Simulation summary

Calculations on Be₃TaN₃ (beryllium tantalum nitride) [P6̄m2] with r2SCAN yield a bulk modulus B of 265 GPa.